First-principles data

When a C–Sb defect pair (C_Si–Sb_Si) in diamond cubic elemental silicon (Fd3̄m, No. 227) (charge -1, Cs but nearly C3v symmetry) is calculated with PBEsol at r2SCAN's lattice, the mean C–Si distance over 3 neighbors of the defect C atom in a 64-site cell with one k-point is 1.913 angstrom.